Computed values

- Rh4InSn6 (I-42m): r²SCAN nearest neighbours (Rh–Sn) 2.59 Å, nearest neighbours (Rh–In) 3.13 Å